Crystal & Symmetry & Case & Functional & Remark & γ$_{surf}$ [J/m2] \\
\hline
BaZn3Ga & I4mm & (100) surface, 6.7 Å film & r²SCAN & - & 0.80 \\
Pd$_2$B & #58 & (110) face, t$_{film}$ = 10.4 Å & PBEsol & - & 1.58 \\
Mn$_2$FeCo & #160 & (11-20) face, t$_{film}$ = 7.3 Å & r²SCAN & - & 2.02 \\
In4GaAs2Sb3 & Imm2 & (010) surface, 8.9 Å film & PBEsol & - & 0.47 \\
LaO$_2$ & #38 & (010) face, t$_{film}$ = 5.6 Å & r²SCAN & - & 1.16 \\
Zr2TiC2 & C2/m & (010) surface, 9.3 Å film & r²SCAN & - & 1.70 \\
rutile-type RuO$_2$ & - & (110) face, t$_{film}$ = 15.8 Å & HSEsol & doubtful: it includes the strain energy of another functional's geometry & 1.80 \\
Sc$_6$NiGa$_5$ & #65 & (010) face, t$_{film}$ = 6.9 Å & PET-OMat-S (machine-learned potential) & - & 1.12 \\
ZrNbCAs & #164 & (11-20) face, t$_{film}$ = 6.7 Å & HSE12s & doubtful: it includes the strain energy of another functional's geometry & 2.40 \\
Ba2SrGa & P4/mmm & (110) surface, 5.8 Å film & r²SCAN & - & 0.40 \\
LaAlGe2 & Cmcm & (001) surface, 11.8 Å film & PET-OMAD-S (machine-learned potential) & - & 0.45 \\
RuPtNi$_2$Al$_2$ & #99 & (110) face, t$_{film}$ = 3.9 Å & r²SCAN & - & 1.95 \\
TaVSi & #62 & (001) face, t$_{film}$ = 7.8 Å & r²SCAN & - & 3.02 \\
TaRh$_2$Al & #123 & (110) face, t$_{film}$ = 4.1 Å & BEEF-vdW & doubtful: it includes the strain energy of another functional's geometry & 2.36 \\
CsMgI$_3$ & #194 & (10-10) face, t$_{film}$ = 7.0 Å & sX-LDA & doubtful: it includes the strain energy of another functional's geometry & 0.09 \\
TiPdSi & #189 & (10-10) face, t$_{film}$ = 14.7 Å & PET-MAD-S 1.6 (machine-learned potential) & - & 2.20 \\
NpRh$_2$Ge$_2$ & #139 & (100) face, t$_{film}$ = 6.1 Å & r²SCAN & doubtful: the cell isn't fully relaxed & 1.75 \\
Co$_3$Ni & #166 & (11-20) face, t$_{film}$ = 3.7 Å & HSE06 & doubtful: it includes the strain energy of another functional's geometry & 1.93 \\
PtPb$_2$ & #140 & (100) face, t$_{film}$ = 10.5 Å & AM05 & - & 0.56 \\
HfTiNi$_2$Si$_2$ & #160 & (11-20) face, t$_{film}$ = 9.9 Å & HSE06 & doubtful: it includes the strain energy of another functional's geometry & 2.56 \\
TiIr$_5$ & #65 & (010) face, t$_{film}$ = 11.6 Å & HSE06 & doubtful: it includes the strain energy of another functional's geometry & 2.98 \\
W$_4$Mo$_4$Cr & #69 & (010) face, t$_{film}$ = 9.3 Å & MACE-MPA-0 (machine-learned potential) & - & 3.40 \\
AgZnInSe$_3$ & #8 & (010) face, t$_{film}$ = 8.3 Å & HSE06 & - & 0.28 \\
Y$_2$VAsO$_8$ & #119 & (100) face, t$_{film}$ = 7.1 Å & r²SCAN & - & 0.67 \\
In$_5$P$_2$As$_3$ & #119 & (100) face, t$_{film}$ = 4.2 Å & PBEsol & - & 0.50 \\
NbRuCo & #194 & (11-20) face, t$_{film}$ = 8.4 Å & PBEsol & - & 2.74 \\
BaBiS$_2$F & #129 & (100) face, t$_{film}$ = 6.3 Å & PBEsol & - & 0.64 \\
SrY3In2 & Pmc21 & (110) surface, 14.0 Å film & r²SCAN & doubtful: it includes the strain energy of another functional's geometry & 1.04 \\
Zr$_4$PtAg & #123 & (110) face, t$_{film}$ = 9.4 Å & r²SCAN & - & 1.80 \\
Y$_6$SbTe$_3$S$_2$ & #12 & (010) face, t$_{film}$ = 18.5 Å & PET-MAD-S 1.6 (machine-learned potential) & - & 0.97 \\
EuCo$_2$P$_2$ & #139 & (100) face, t$_{film}$ = 7.6 Å & r²SCAN & - & 1.45 \\
PtPd$_3$Te$_8$ & #164 & (10-10) face, t$_{film}$ = 7.0 Å & PBEsol & - & 0.47 \\